Relaxed structures from a DFT study of the Si vacancy at the C core of the Lomer edge dislocation in SiC (F-43m)

They can include metastable forms and reference structures, such as a clean host or a free molecule. Learned potentials proposed many of the starting structures, and made any amorphous part.

The defect in the dipole's cell (C280Si279, charge +2), relaxed in r2SCAN:
559
Lattice="15.3561 -15.482 -1.5404 15.3562 15.482 1.5401 0 0 12.3218" pbc="T T T"
Si 15.281 -13.829 0
C 13.839 -12.669 0
C 16.937 -12.73 0
Si 15.735 -9.406 0
Si 18.82 -9.445 0
Si 12.716 -9.342 0
Si 9.715 -9.208 0
C 20.426 -8.352 0
C 14.254 -8.284 0
C 17.301 -8.31 0
C 8.184 -8.199 0.001
C 11.254 -8.225 0.001
Si 6.649 -5.157 0.001
Si 9.725 -5.157 0.001
Si 12.732 -5.073 0.001
Si 15.728 -4.991 0.001
Si 18.819 -4.945 0.001
Si 21.965 -4.875 0.002
Si 25.122 -4.875 0.001
C 8.187 -4.177 0.001
C 5.179 -4.059 0.001
C 11.196 -4.06 0.001
C 14.162 -3.91 0.001
C 17.214 -3.86 0.001
C 20.343 -3.779 0.003
C 26.748 -3.779 0.002
C 23.547 -3.678 0.002
Si 7.039 -1.036 0.001
Si 9.34 -1.038 0.001
Si 4.179 -0.675 0.001
Si 12.202 -0.676 0.001
Si 1.132 -0.583 0.001
Si 15.257 -0.582 0.001
Si 18.369 -0.51 0.002
Si 28.756 -0.523 -0.003
Si 21.581 -0.323 0.029
Si 25.596 -0.327 0.034
C 24.436 1.239 0.209
C 15.065 -14.909 1.542
Si 14.054 -11.581 1.541
Si 17.111 -11.637 1.541
C 18.748 -10.564 1.54
C 15.641 -10.502 1.538
C 12.624 -10.427 1.518
Si 8.186 -7.176 1.54
Si 11.265 -7.191 1.536
Si 14.278 -7.206 1.538
Si 17.32 -7.195 1.54
Si 20.431 -7.203 1.54
Si 23.542 -7.206 1.54
C 6.64 -6.179 1.541
C 9.732 -6.179 1.54
C 12.77 -6.128 1.539
C 15.779 -6.09 1.539
C 18.864 -6.073 1.54
C 21.987 -6.03 1.54
Si 8.189 -3.171 1.541
Si 5.253 -3.014 1.541
Si 11.126 -3.015 1.541
Si 14.042 -2.822 1.541
Si 17.098 -2.757 1.541
Si 20.26 -2.656 1.54
Si 26.847 -2.663 1.541
Si 23.547 -2.53 1.541
C 6.773 -2.047 1.541
C 9.605 -2.048 1.541
C 3.931 -1.758 1.541
C 12.449 -1.759 1.541
C 15.469 -1.671 1.541
C 18.569 -1.605 1.541
C 28.538 -1.608 1.541
C 21.792 -1.457 1.541
C 25.332 -1.45 1.541
Si 6.229 1.437 1.541
Si 10.146 1.435 1.541
Si 3.034 1.597 1.541
Si 13.338 1.597 1.541
Si 16.44 1.661 1.541
Si 27.596 1.709 1.541
Si 19.494 1.761 1.541
C 24.923 1.906 1.54
Si 22.394 2.241 1.54
C 8.184 2.411 1.541
C 4.767 2.655 1.541
C 11.602 2.655 1.541
C 14.779 2.755 1.541
C 17.855 2.827 1.541
C 26.098 2.849 1.541
C 20.768 3.071 1.541
Si 6.618 5.946 1.541
Si 9.751 5.946 1.541
Si 12.902 6.04 1.541
Si 15.981 6.085 1.541
Si 18.985 6.166 1.541
Si 21.994 6.294 1.54
C 8.185 7.114 1.541
C 11.298 7.132 1.541
C 14.417 7.179 1.54
C 17.453 7.218 1.541
C 20.457 7.274 1.541
Si 18.997 10.412 1.541
Si 12.913 10.537 1.541
Si 16.002 10.493 1.541
C 14.519 11.624 1.541
C 17.568 11.576 1.541
C 24.435 1.239 2.871
Si 25.596 -0.327 3.047
C 22.81 1.15 3.013
C 25.04 5.205 3.035
Si 15.322 -13.823 3.084
C 13.916 -12.66 3.084
C 16.966 -12.728 3.082
Si 15.74 -9.405 3.079
Si 18.823 -9.444 3.08
Si 12.72 -9.347 3.069
Si 9.714 -9.231 3.077
C 20.428 -8.351 3.08
C 14.257 -8.286 3.071
C 17.305 -8.309 3.079
C 8.188 -8.211 3.071
C 11.252 -8.237 3.064
Si 6.65 -5.159 3.082
Si 9.726 -5.16 3.081
Si 12.732 -5.076 3.079
Si 15.729 -4.992 3.079
Si 18.82 -4.945 3.079
Si 21.966 -4.875 3.079
Si 25.122 -4.875 3.08
C 8.188 -4.179 3.081
C 5.18 -4.06 3.081
C 11.197 -4.062 3.081
C 14.162 -3.911 3.08
C 17.214 -3.86 3.079
C 20.344 -3.779 3.078
C 26.749 -3.779 3.079
C 23.547 -3.678 3.079
Si 7.04 -1.036 3.081
Si 9.34 -1.038 3.082
Si 4.179 -0.676 3.081
Si 12.202 -0.677 3.081
Si 1.132 -0.583 3.081
Si 15.257 -0.583 3.081
Si 18.369 -0.511 3.079
Si 28.756 -0.523 3.085
Si 21.58 -0.323 3.052
C 5.895 0.377 3.081
C 10.483 0.376 3.082
C 2.796 0.514 3.082
C 13.584 0.514 3.081
C 16.68 0.576 3.081
C 19.794 0.681 3.079
C 27.338 0.662 3.088
Si 8.185 3.578 3.081
Si 4.901 3.761 3.081
Si 11.468 3.761 3.081
Si 14.609 3.849 3.081
Si 17.656 3.915 3.081
Si 26.432 4.018 3.073
Si 20.586 4.099 3.083
Si 23.503 4.289 3.121
C 6.591 4.784 3.081
C 9.778 4.784 3.081
C 12.973 4.922 3.081
C 16.07 4.991 3.08
C 19.05 5.109 3.08
C 22.003 5.255 3.057
Si 11.295 8.28 3.081
Si 14.405 8.291 3.081
Si 17.442 8.288 3.081
Si 20.456 8.3 3.081
C 12.863 9.412 3.081
C 15.944 9.401 3.081
C 18.954 9.363 3.081
C 9.742 9.454 3.081
Si 14.645 12.721 3.081
Si 17.695 12.661 3.081
C 16.27 13.812 3.081
C 15.07 -14.908 4.622
Si 14.081 -11.568 4.623
Si 17.127 -11.633 4.622
C 18.758 -10.561 4.621
C 15.663 -10.493 4.621
C 12.677 -10.384 4.621
Si 8.189 -7.188 4.62
Si 11.266 -7.201 4.615
Si 14.281 -7.207 4.616
Si 17.323 -7.194 4.619
Si 20.433 -7.202 4.62
Si 23.543 -7.204 4.621
C 6.644 -6.185 4.619
C 9.733 -6.187 4.618
C 12.769 -6.133 4.615
C 15.781 -6.09 4.617
C 18.865 -6.072 4.619
C 21.988 -6.028 4.62
Si 8.189 -3.174 4.622
Si 5.253 -3.015 4.622
Si 11.126 -3.018 4.622
Si 14.04 -2.825 4.621
Si 17.095 -2.758 4.619
Si 20.258 -2.651 4.612
Si 26.837 -2.649 4.61
Si 23.54 -2.519 4.613
C 9.605 -2.05 4.622
C 6.774 -2.049 4.621
C 3.932 -1.759 4.621
C 12.447 -1.761 4.622
C 15.466 -1.672 4.621
C 18.563 -1.606 4.618
C 28.535 -1.609 4.621
C 21.787 -1.443 4.603
C 25.308 -1.428 4.597
Si 6.236 1.437 4.621
Si 10.143 1.435 4.621
Si 3.051 1.598 4.622
Si 13.329 1.597 4.621
Si 16.418 1.66 4.622
Si 27.667 1.749 4.633
Si 19.439 1.756 4.623
Si 22.264 2.083 4.621
Si 24.854 2.103 4.583
C 8.186 2.41 4.621
C 4.777 2.655 4.622
C 11.598 2.656 4.621
C 14.767 2.756 4.621
C 17.821 2.828 4.621
C 20.711 3.044 4.613
C 26.397 3.037 4.633
C 23.549 3.318 4.62
Si 6.62 5.946 4.621
Si 9.752 5.946 4.621
Si 12.902 6.04 4.621
Si 15.981 6.085 4.621
Si 18.987 6.162 4.623
Si 22.004 6.273 4.628
C 8.186 7.115 4.621
C 11.299 7.133 4.621
C 14.418 7.179 4.621
C 17.455 7.217 4.621
C 20.464 7.264 4.614
Si 18.998 10.411 4.622
Si 12.913 10.536 4.621
Si 16.002 10.493 4.622
C 14.519 11.624 4.621
C 17.569 11.575 4.621
C 24.355 1.07 6.123
Si 15.322 -13.822 6.161
C 13.918 -12.657 6.161
C 16.97 -12.726 6.161
Si 15.751 -9.399 6.162
Si 18.829 -9.441 6.161
Si 12.742 -9.324 6.161
Si 9.731 -9.21 6.162
C 14.275 -8.271 6.161
C 17.313 -8.304 6.162
C 20.431 -8.349 6.162
C 8.189 -8.206 6.161
C 11.269 -8.219 6.161
Si 6.652 -5.165 6.161
Si 9.726 -5.167 6.161
Si 12.73 -5.083 6.161
Si 15.727 -4.995 6.161
Si 18.82 -4.944 6.159
Si 21.965 -4.871 6.159
Si 25.119 -4.87 6.159
C 8.189 -4.183 6.161
C 5.182 -4.063 6.161
C 11.196 -4.066 6.161
C 14.159 -3.916 6.161
C 17.212 -3.862 6.16
C 20.343 -3.776 6.156
C 26.742 -3.77 6.155
C 23.545 -3.673 6.156
Si 7.04 -1.037 6.161
Si 9.339 -1.039 6.162
Si 4.181 -0.676 6.162
Si 12.198 -0.678 6.161
Si 1.132 -0.584 6.162
Si 15.247 -0.585 6.161
Si 18.35 -0.515 6.162
Si 28.743 -0.518 6.164
Si 21.543 -0.361 6.159
Si 25.545 -0.357 6.157
C 5.898 0.377 6.161
C 10.48 0.376 6.162
C 2.8 0.514 6.162
C 13.578 0.514 6.161
C 16.665 0.575 6.162
C 19.762 0.675 6.161
C 27.33 0.67 6.163
C 22.726 1.071 6.153
Si 8.187 3.578 6.162
Si 4.908 3.762 6.162
Si 11.467 3.762 6.162
Si 14.606 3.85 6.162
Si 17.653 3.916 6.162
Si 20.604 4.095 6.162
Si 26.488 4.095 6.169
Si 23.545 4.291 6.174
C 6.595 4.785 6.162
C 9.778 4.785 6.162
C 12.972 4.923 6.162
C 16.067 4.992 6.161
C 19.055 5.104 6.16
C 22.015 5.26 6.159
C 25.075 5.256 6.159
Si 11.295 8.281 6.161
Si 14.405 8.291 6.162
Si 17.443 8.285 6.162
Si 20.461 8.292 6.161
C 12.863 9.413 6.161
C 15.945 9.4 6.162
C 18.957 9.358 6.159
C 9.742 9.455 6.161
Si 14.643 12.722 6.162
Si 17.695 12.66 6.162
C 16.269 13.812 6.161
C 15.07 -14.908 7.701
Si 14.081 -11.568 7.699
Si 17.127 -11.633 7.701
C 18.758 -10.56 7.702
C 15.663 -10.493 7.701
C 12.677 -10.383 7.702
Si 8.189 -7.188 7.703
Si 11.266 -7.201 7.708
Si 14.281 -7.207 7.707
Si 17.323 -7.193 7.703
Si 20.434 -7.199 7.702
Si 23.542 -7.202 7.702
C 6.644 -6.185 7.704
C 9.733 -6.187 7.705
C 12.769 -6.133 7.707
C 15.781 -6.089 7.705
C 18.867 -6.068 7.702
C 21.988 -6.024 7.702
Si 8.189 -3.174 7.701
Si 5.253 -3.016 7.701
Si 11.125 -3.018 7.701
Si 14.038 -2.826 7.701
Si 17.091 -2.76 7.702
Si 20.252 -2.661 7.702
Si 26.834 -2.656 7.702
Si 23.54 -2.528 7.702
C 9.605 -2.051 7.701
C 6.773 -2.049 7.701
C 3.932 -1.759 7.701
C 12.446 -1.761 7.701
C 15.462 -1.673 7.701
C 18.557 -1.609 7.701
C 28.532 -1.61 7.701
C 21.769 -1.469 7.701
C 25.315 -1.462 7.702
Si 6.237 1.437 7.701
Si 10.141 1.435 7.702
Si 3.053 1.598 7.702
Si 13.326 1.597 7.702
Si 16.412 1.661 7.702
Si 19.431 1.757 7.702
Si 27.66 1.754 7.702
Si 22.248 2.083 7.701
Si 24.837 2.085 7.702
C 8.187 2.41 7.702
C 4.78 2.656 7.702
C 11.596 2.656 7.702
C 14.763 2.757 7.702
C 17.814 2.829 7.702
C 20.7 3.045 7.701
C 26.388 3.04 7.702
C 23.544 3.312 7.702
Si 6.622 5.948 7.702
Si 9.752 5.948 7.702
Si 12.901 6.041 7.702
Si 15.981 6.086 7.702
Si 18.99 6.16 7.702
Si 22 6.273 7.702
C 8.187 7.117 7.702
C 11.298 7.134 7.702
C 14.416 7.181 7.702
C 17.456 7.215 7.702
C 20.462 7.268 7.702
Si 19 10.408 7.701
Si 12.91 10.542 7.699
Si 16.002 10.493 7.702
C 14.518 11.624 7.702
C 17.57 11.573 7.701
Si 15.322 -13.824 9.239
C 13.916 -12.66 9.239
C 16.966 -12.728 9.241
Si 15.74 -9.404 9.244
Si 18.824 -9.443 9.242
Si 9.714 -9.231 9.246
C 17.305 -8.308 9.243
C 20.428 -8.35 9.242
Si 6.65 -5.159 9.241
Si 9.726 -5.16 9.242
Si 12.732 -5.076 9.244
Si 15.728 -4.992 9.244
Si 18.82 -4.943 9.245
Si 21.965 -4.871 9.245
Si 25.119 -4.87 9.245
C 8.188 -4.179 9.242
C 5.179 -4.06 9.242
C 11.196 -4.062 9.242
C 14.161 -3.911 9.243
C 17.213 -3.86 9.244
C 20.343 -3.776 9.248
C 26.742 -3.77 9.248
C 23.544 -3.673 9.247
Si 7.04 -1.038 9.241
Si 9.339 -1.039 9.241
Si 4.181 -0.676 9.241
Si 12.198 -0.678 9.241
Si 1.132 -0.584 9.241
Si 15.247 -0.584 9.241
Si 18.35 -0.515 9.241
Si 28.743 -0.518 9.239
Si 21.543 -0.361 9.244
Si 25.545 -0.357 9.246
C 5.898 0.377 9.242
C 10.48 0.376 9.242
C 2.8 0.514 9.242
C 13.578 0.514 9.241
C 16.665 0.575 9.241
C 19.762 0.675 9.242
C 27.33 0.67 9.24
C 22.726 1.071 9.25
Si 8.187 3.578 9.242
Si 4.908 3.762 9.242
Si 11.467 3.762 9.242
Si 14.606 3.85 9.242
Si 17.653 3.916 9.241
Si 20.604 4.095 9.241
Si 26.488 4.095 9.234
Si 23.545 4.29 9.23
C 6.595 4.786 9.242
C 9.778 4.785 9.242
C 12.971 4.923 9.242
C 16.067 4.992 9.242
C 19.055 5.104 9.243
C 22.015 5.26 9.244
C 25.075 5.255 9.244
Si 11.294 8.284 9.242
Si 14.403 8.294 9.242
Si 17.443 8.286 9.242
Si 20.46 8.292 9.242
C 12.86 9.419 9.242
C 15.944 9.4 9.242
C 18.957 9.358 9.244
C 9.741 9.46 9.242
Si 14.641 12.723 9.242
Si 17.695 12.66 9.241
C 16.27 13.811 9.241
Si 12.72 -9.347 9.254
C 14.257 -8.285 9.252
C 8.188 -8.211 9.251
C 11.252 -8.237 9.259
C 24.355 1.07 9.28
C 15.065 -14.909 10.78
Si 14.054 -11.581 10.781
Si 17.112 -11.637 10.782
C 18.748 -10.563 10.782
C 15.641 -10.502 10.784
C 12.625 -10.427 10.805
Si 8.186 -7.176 10.783
Si 11.265 -7.191 10.786
Si 14.278 -7.205 10.785
Si 17.32 -7.195 10.783
Si 20.432 -7.202 10.783
Si 23.542 -7.204 10.782
C 6.64 -6.179 10.782
C 9.732 -6.179 10.783
C 12.769 -6.128 10.784
C 15.779 -6.089 10.784
C 18.864 -6.072 10.783
C 21.987 -6.028 10.783
Si 8.188 -3.172 10.782
Si 5.252 -3.014 10.782
Si 11.125 -3.015 10.782
Si 14.04 -2.822 10.783
Si 17.096 -2.757 10.784
Si 20.258 -2.651 10.791
Si 26.837 -2.649 10.793
Si 23.54 -2.519 10.79
C 6.773 -2.047 10.782
C 9.605 -2.049 10.782
C 3.93 -1.758 10.782
C 12.447 -1.759 10.782
C 15.467 -1.671 10.783
C 18.564 -1.605 10.785
C 28.534 -1.609 10.782
C 21.787 -1.443 10.8
C 25.308 -1.428 10.806
Si 6.236 1.437 10.782
Si 10.143 1.435 10.782
Si 3.051 1.597 10.781
Si 13.329 1.597 10.782
Si 16.418 1.66 10.781
Si 27.667 1.749 10.77
Si 19.439 1.756 10.78
Si 22.264 2.082 10.782
Si 24.854 2.103 10.82
C 8.186 2.41 10.782
C 4.777 2.655 10.782
C 11.598 2.655 10.782
C 14.767 2.756 10.782
C 17.821 2.828 10.782
C 20.711 3.044 10.79
C 26.397 3.037 10.77
C 23.549 3.318 10.784
Si 6.62 5.947 10.782
Si 9.751 5.947 10.782
Si 12.902 6.041 10.782
Si 15.981 6.085 10.782
Si 18.987 6.162 10.78
Si 22.004 6.273 10.775
C 8.186 7.116 10.782
C 11.298 7.134 10.782
C 14.417 7.18 10.782
C 17.455 7.217 10.782
C 20.464 7.264 10.789
Si 18.997 10.411 10.782
Si 12.909 10.542 10.785
Si 16.001 10.494 10.782
C 14.518 11.624 10.782
C 17.568 11.575 10.782
C 5.895 0.377 12.322
C 10.483 0.376 12.322
C 2.796 0.514 12.322
C 13.584 0.514 12.322
C 16.68 0.576 12.322
C 19.794 0.681 12.324
C 27.338 0.662 12.315
Si 8.185 3.578 12.322
Si 4.901 3.761 12.322
Si 11.468 3.761 12.322
Si 14.609 3.849 12.322
Si 17.656 3.915 12.322
Si 26.432 4.018 12.33
Si 20.586 4.099 12.319
Si 23.503 4.287 12.284
C 6.591 4.785 12.322
C 9.778 4.785 12.322
C 12.973 4.922 12.322
C 16.07 4.991 12.323
C 19.05 5.109 12.323
C 22.004 5.255 12.346
Si 11.295 8.281 12.322
Si 14.404 8.292 12.322
Si 17.442 8.288 12.322
Si 20.456 8.3 12.322
C 12.862 9.414 12.323
C 15.943 9.401 12.322
C 18.954 9.363 12.322
C 9.742 9.455 12.323
Si 14.642 12.722 12.321
Si 17.694 12.661 12.322
C 16.269 13.813 12.323
C 22.811 1.15 12.39
C 25.04 5.204 12.368
